With r2SCAN+rVV10, we obtain for the reaction Sb (adatom) + Si (top layer) → Sb (top layer) + Si (adatom) (an adatom's exchange into the top layer) on clean Si(001)-2×1 with +1.5% in-plane biaxial strain (in-plane supercell area 2.44 nm²) (remark: a bare dimer is flat rather than buckled in some state; on this stretched face a flat dimer may be lower) a zero-point correction to the reaction energy of -0.01 eV.
Calculations on the etch step (*Si)2SiI2 + I2(g) → (*Si)SiI3 + *SiI (I2 breaking the Si-Si back bond; once the site has reacted with 1 HI) on (111)-oriented silicon in which every top surface atom carries one H atom (A_cell = 1.15 nm²) with r2SCAN+rVV10 (remark: a ligand bridges two atoms, which the equation doesn't show; other bonds change too) yield a zero-point correction to the reaction energy (from the separated reactants to the product) of -0.01 eV.
With r2SCAN+rVV10, we obtain for the reaction Al-N + NH3 → Al-NH2 + H-N of one molecule with one Al-N bond in Al3O3N glass (for a representative 2.04 Å bond between the Al under attack (bound to 4 O, 1 N) and the leaving-group N (bound to 4 Al, at 108°, 117° and 124° to the bond)) (remark: a learned potential made the glass; other bonds change too; the molecule splits at another bond first) a zero-point correction to the reaction energy (from the free gas and the empty glass) of 0.20 eV.
Calculations on the etch step (*N)(*O)2Si(NH2) + HF(g) + H2O(g) → (*O)2SiF(NH2) + *NH + H2O(g) (HF breaking the Si-N back bond, with H2O as the proton's relay) on amorphous Si2N2O surface with 1.7 NH2/nm², 3.4 OH/nm² and 3.4 NH/nm² (site: Si, initial bonds: O 1.63 Å, O 1.64 Å, N 1.71 Å, N 1.72 Å, bond broken: 1.72 Å, cell area: 1.18 nm²) with r2SCAN+rVV10 (remark: its edge-sharing tetrahedra may be unusually reactive; one patch of a glass that a learned potential made; one site of one small amorphous model; the surface is metastable, as it has a lower form) yield a zero-point correction to the reaction energy (from the separated reactants to the separated products) of 0.16 eV.
Calculations on the etch step (*Ge)GeH3 + *Ge-H → *Ge + *Ge + GeH4(g) (GeH4 leaving, with a neighbour's H; once the site has reacted with 2 H2) on (2×1) Si0.5Ge0.5(100) with one hydrogen atom chemisorbed on each atom of the surface dimers (A_cell = 1.22 nm²) with r2SCAN+rVV10 (remark: may include the relief of strain in an etched pit; one random arrangement of the alloy) yield a zero-point correction to the reaction energy (to the separated products) of -0.06 eV.
With r2SCAN+rVV10, we obtain for the etch step *CoCl + *Cl → CoCl2(g) (the Co is an adatom, and takes Cl from the terrace) on Co(0001) with 4.8 Cl per nm² on its terrace (0.84 nm² cell) (remark: the open-shell product is less sure) a zero-point correction to the reaction energy (to the separated products) of -0.02 eV.
With r2SCAN+rVV10, we obtain for the etch step H(g) → H (on the site's neighbour N), with none of the surface's bonds parted (the first reaction of H• near the Si-N back bond (to *NH) of (*N)2(*NH)SiF) on amorphous Si3N4 with 4.3 F and 4.3 NH per nm² (near the site: one N that starts bonded to H at 1.01, Si at 1.69 and Si at 1.71 Å, 1.16 nm² cell) (remark: its edge-sharing tetrahedra may be unusually reactive; one patch of a glass that a learned potential made; one site of one small amorphous model; the surface is metastable, as it has a lower form) a zero-point correction to the reaction energy (from the separated reactants to the product) of 0.33 eV.